DFT results

formula; case; functional; remark; result
amorphous In-Ga-Zn-O (In:Ga:Zn = 5:1:3); "O atom (bonded to 2 In and 2 Zn; 3.07 Å from the defect) at interstitial H (charge +1; as a hydroxyl; nearest metals In at 2.5 Å, In at 2.6 Å, Zn at 2.6 Å, In at 2.7 Å and Zn at 2.7 Å)"; HSE06 on r²SCAN geometries; "such values missed their lab check; a learned potential made the glass"; quadrupole coupling C_Q of ¹⁷O -2.44 MHz
amorphous In-Ga oxide (In:Ga = 2:1); O atom (bonded to 2 In and 1 Ga at 2.01 to 2.11 Å), defect-free, quenched sample 3; r²SCAN with semicore states; "such values missed their lab check; a learned potential made the glass"; quadrupole coupling C_Q of ¹⁷O 3.51 MHz
amorphous In-Zn-O with In:Zn = 5:1; O atom (bonded to 3 In and 1 Zn at 2.10 to 2.28 Å), defect-free, quenched sample 7; r²SCAN with semicore states; "such values missed their lab check; a learned potential made the glass"; quadrupole coupling C_Q of ¹⁷O 1.37 MHz
amorphous In-Ga-Zn-O (In:Ga:Zn = 1:4:1); "O atom (bonded to 2 Ga and 1 Zn; to 3 Ga and 1 Zn without the defect; 2.78 Å from the defect) at an O vacancy holding one H (charge -1; as H on metal; the missing O was bonded to 1 In and 3 Ga; nearest metals Ga at 1.8 Å, Ga at 2.0 Å, In at 2.5 Å, Ga at 2.5 Å and Ga at 3.1 Å)"; LAK on r²SCAN geometries; "such values missed their lab check; a learned potential made the glass; metals trap two of the electrons, and in HSE06 such forms are almost never as stable as charge +1"; quadrupole coupling C_Q of ¹⁷O 4.03 MHz
amorphous In-Zn-O with In:Zn = 1:3; "O atom (bonded to 4 Zn; 2.96 Å from the defect) at an O vacancy with one H 3.4 Å away (charge -1; as H on metal; the missing O was bonded to 4 Zn; the metals nearest to the vacant site are In at 1.8 Å, Zn at 1.9 Å, Zn at 1.9 Å, Zn at 2.7 Å and Zn at 3.1 Å)"; LAK on r²SCAN geometries; "such values missed their lab check; a learned potential made the glass; it may ionize in a larger cell; metals trap two of the electrons, and in HSE06 such forms are almost never as stable as charge +1"; quadrupole coupling C_Q of ¹⁷O 1.72 MHz
amorphous In-Ga-Zn-O (In:Ga:Zn = 2:1:1); "O atom (bonded to 2 In and 2 Zn; 3.09 Å from the defect) at an O vacancy holding one H (charge -1; as H on metal; the missing O was bonded to 2 In and 1 Ga; nearest metals In at 2.0 Å, In at 2.1 Å, Ga at 2.1 Å, Zn at 2.7 Å and Zn at 3.2 Å)"; r2SCAN meta-GGA; "such values missed their lab check; a learned potential made the glass; it may ionize in a larger cell; metals trap two of the electrons, and in HSE06 such forms are almost never as stable as charge +1; the sign means little, as η is near 1"; "quadrupole coupling C_Q of ¹⁷O -1.12 MHz; field-gradient asymmetry η 0.91"
amorphous In-Ga-Zn-O (In:Ga:Zn = 1:2:1); O atom (bonded to 2 Ga and 1 Zn at 1.83 to 1.96 Å), defect-free, quenched sample 8; LAK on r²SCAN geometries; "such values missed their lab check; a learned potential made the glass"; quadrupole coupling C_Q of ¹⁷O 4.74 MHz
amorphous In-Ga-O with In:Ga = 1:2; "O atom (bonded to 3 Ga; 3.33 Å from the defect) at interstitial H (charge +1; as a hydroxyl; nearest metals Ga at 2.3 Å, Ga at 2.7 Å, In at 2.7 Å, Ga at 2.8 Å and Ga at 2.9 Å)"; LAK on r²SCAN geometries; "such values missed their lab check; a learned potential made the glass; includes a lasting rearrangement of the glass"; quadrupole coupling C_Q of ¹⁷O 6.30 MHz
amorphous In-Ga-O with In:Ga = 1:5; O atom (bonded to 1 In and 2 Ga at 1.80 to 2.18 Å) (the highest in coupling of 3 such), defect-free, quenched sample 4; LAK on r²SCAN geometries; "such values missed their lab check; a learned potential made the glass"; quadrupole coupling C_Q of ¹⁷O 4.83 MHz
InGaZnO₄ (amorphous, quench rate = 3 K/ps); "O atom (bonded to 1 In, 1 Ga and 1 Zn; 2.98 Å from the defect) at an O vacancy (charge 0; the missing O was bonded to 2 In and 1 Ga; nearest metals In at 1.4 Å, In at 2.3 Å, Ga at 2.4 Å, In at 3.1 Å and Zn at 3.2 Å)"; HSE06 on r²SCAN geometries; "such values missed their lab check; a learned potential made the glass"; quadrupole coupling C_Q of ¹⁷O -4.38 MHz
amorphous In-Zn-O with In:Zn = 1:2; "O atom (bonded to 2 In and 2 Zn; 2.86 Å from the defect) at an O vacancy holding one H (charge +1; as H on metal; the missing O was bonded to 1 In and 3 Zn; nearest metals Zn at 1.9 Å, Zn at 1.9 Å, In at 2.4 Å, Zn at 2.8 Å and In at 3.0 Å)"; r2SCAN meta-GGA; "such values missed their lab check; a learned potential made the glass; includes a lasting rearrangement of the glass"; "quadrupole coupling C_Q of ¹⁷O -3.10 MHz; field-gradient asymmetry η 0.78"
amorphous Ga-Zn-O with Ga:Zn = 2:1; "O atom (bonded to 3 Ga; to 2 Ga and 1 Zn without the defect; 3.98 Å from the defect) at an O vacancy (charge 0; the missing O was bonded to 2 Ga and 1 Zn; nearest metals Ga at 1.4 Å, Ga at 1.6 Å, Zn at 2.4 Å, Ga at 3.1 Å and Ga at 3.3 Å)"; r2SCAN meta-GGA; "such values missed their lab check; a learned potential made the glass"; "quadrupole coupling C_Q of ¹⁷O 4.14 MHz; field-gradient asymmetry η 0.85"
amorphous In-Ga-Zn-O (In:Ga:Zn = 3:2:1); "O atom (bonded to 2 Ga and 1 Zn; 2.81 Å from the defect) at an O vacancy holding one H (charge -1; as H on metal; the missing O was bonded to 2 In, 1 Ga and 1 Zn; nearest metals Ga at 1.9 Å, Zn at 2.1 Å, In at 2.2 Å, In at 2.4 Å and In at 3.6 Å)"; LAK on r²SCAN geometries; "such values missed their lab check; a learned potential made the glass; it may ionize in a larger cell; metals trap two of the electrons, and in HSE06 such forms are almost never as stable as charge +1"; quadrupole coupling C_Q of ¹⁷O 5.60 MHz
amorphous In-Ga-O with In:Ga = 3:1; O atom (bonded to 2 In and 1 Ga at 1.84 to 2.25 Å), defect-free, quenched sample 6; r²SCAN with semicore states; "such values missed their lab check; a learned potential made the glass"; quadrupole coupling C_Q of ¹⁷O 4.40 MHz
amorphous In-Zn-O with In:Zn = 1:1; "O atom (bonded to 3 In and 2 Zn; 3.30 Å from the defect) at an O vacancy holding two H (charge +2; as one H on metal and a hydroxyl; the missing O was bonded to 3 In; nearest metals In at 1.9 Å, In at 2.3 Å, In at 2.7 Å, Zn at 3.3 Å and Zn at 3.4 Å)"; r2SCAN meta-GGA; "such values missed their lab check; a learned potential made the glass; includes a lasting rearrangement of the glass; the sign means little, as η is near 1"; "quadrupole coupling C_Q of ¹⁷O -0.80 MHz; field-gradient asymmetry η 0.98"
amorphous In-Ga oxide (In:Ga = 1:1); "O atom (bonded to 3 Ga; 3.08 Å from the defect) at an O vacancy holding one H (charge -1; as H on metal; the missing O was bonded to 3 In and 1 Ga; nearest metals Ga at 1.5 Å, In at 2.4 Å, In at 2.4 Å, In at 2.5 Å and Ga at 3.6 Å)"; r2SCAN meta-GGA; "such values missed their lab check; a learned potential made the glass; it may ionize in a larger cell; metals trap two of the electrons, and in HSE06 such forms are almost never as stable as charge +1"; "quadrupole coupling C_Q of ¹⁷O 6.97 MHz; field-gradient asymmetry η 0.15"